Crystal	System	Method	Remark	Result
WS2 (monolayer)	one impact of a neutral 5 eV Cl atom, normal impact, line of incidence missing the top S by 0.49 Å and the W 1.6 Å below the top by 1.42 Å, substrate at 0 K, z measured downward from the highest host atom, z < 0 above	r²SCAN molecular dynamics	one trajectory, not a mean	Ek(slab) after 95.9 fs 1.79 eV; Ek(slab) after 115 fs 0.94 eV; Ek(slab) after 135.1 fs 1.17 eV; Ek(slab) after 177 fs 1.82 eV; Ek(slab) after 387.5 fs 1.37 eV
clean (110) surface of molybdenum	one impact of a neutral 35 eV Ar atom, incident perpendicular to a 0 K slab, targeted 0.1 Å from the middle of the widest opening between the top atoms, undeflected path passing 1.56 Å from one top Mo atom and 1.72 Å from another, depths positive below and negative above the uppermost host atom	r²SCAN molecular dynamics	one trajectory, not a mean	Ek(slab) after 34.9 fs 7.03 eV; Ek(slab) after 47.7 fs 16.04 eV; Ek(slab) after 71 fs 14.75 eV; Ek(slab) after 103.4 fs 11.36 eV; Ek(slab) after 132.3 fs 5.71 eV; Ek(slab) after 160.6 fs 7.57 eV
clean (0001) surface of ruthenium	one impact of a neutral 50 eV Ar atom, normal incidence, impact parameters 0.77 Å to top-layer Ru and 1.30 Å to Ru at depth 2.0 Å, slab at 0 K, depth measured from the topmost host atom, positive inward	r²SCAN molecular dynamics	one trajectory, not a mean	Ek(slab) after 130.2 fs 7.53 eV; Ek(slab) after 546.9 fs 6.88 eV
reconstructed OH-terminated a-SiO2 surface	one impact of a neutral 25 eV Ar atom, incidence along the surface normal, impact parameter 1.06 Å with respect to O at 2.2 Å depth and 1.50 Å with respect to Si at 2.4 Å depth, surface temperature 0 K, depth counted downward from the top host atom	r²SCAN molecular dynamics	the total energy wasn't well conserved; one trajectory, not a mean; a learned potential made the glass	Ek(slab) after 36 fs 6.88 eV; Ek(slab) after 46.5 fs 4.23 eV; Ek(slab) after 87 fs 10.51 eV; Ek(slab) after 147 fs 8.94 eV; Ek(slab) after 180 fs 9.98 eV; Ek(slab) after 229.5 fs 9.53 eV
Si(100)-(2×1):H (one H per dimer atom) after exchange of 6.8 H per nm² for Cl	one impact of a neutral 25 eV Ar atom, incident at 90° to the surface plane, undeflected path 1.95 Å from Cl and 1.23 Å from Si, respectively 1.9 Å above and 2.5 Å below the highest host atom, depth positive below that atom, target temperature 0 K	r²SCAN molecular dynamics	one trajectory, not a mean	Ek(slab) after 39.2 fs 3.65 eV; Ek(slab) after 45.9 fs 4.08 eV; Ek(slab) after 66.5 fs 5.99 eV; Ek(slab) after 118.3 fs 7.81 eV; Ek(slab) after 328.3 fs 5.23 eV; Ek(slab) after 487.3 fs 5.64 eV
bare amorphous Al2O3	one impact of a neutral 35 eV Ar atom, incidence along the surface normal, impact parameter 0.79 Å with respect to O at 0.6 Å depth and 0.88 Å with respect to Al at 1.2 Å depth, surface temperature 0 K, depth counted downward from the top host atom	r²SCAN molecular dynamics	one trajectory, not a mean; a learned potential made the glass	Ek(slab) after 1 fs 0.00 eV; Ek(slab) after 6 fs 0.00 eV; Ek(slab) after 11 fs 0.04 eV; Ek(slab) after 16.1 fs 1.42 eV; Ek(slab) after 23 fs 9.85 eV; Ek(slab) after 24.3 fs 11.08 eV
freestanding monolayer h-BN	one impact of a neutral 15 eV Ar atom, 0° incidence (along the normal), aimed 0.1 Å from the top B atom, passing a top B at 0.10 Å and a top N at 1.38 Å, slab temperature 0 K, depths from the uppermost host atom, positive into the slab	r²SCAN molecular dynamics	one trajectory, not a mean	Ek(slab) after 1.3 fs 0.00 eV; Ek(slab) after 8.9 fs 0.00 eV; Ek(slab) after 16.6 fs 0.03 eV; Ek(slab) after 26.2 fs 1.09 eV; Ek(slab) after 29.8 fs 2.78 eV; Ek(slab) after 61.9 fs 6.00 eV
bare (-111)-oriented monoclinic HfO2 surface	one impact of a neutral 50 eV Ar atom, incidence at 75° to the normal, projectile path 1.67 Å from Hf 0.9 Å under the surface top and 1.94 Å from O 0.4 Å under the surface top, 0 K slab, depths from the highest atom of the host, negative above it	r²SCAN molecular dynamics	one trajectory, not a mean	Ek(slab) after 133.2 fs 1.28 eV; Ek(slab) after 176.1 fs 1.23 eV